Calculated properties

Task: estimate the r2SCAN+rVV10 result for LaAs (Pm-3m).
Answer: nearest-neighbour La–As distance 3.23 Å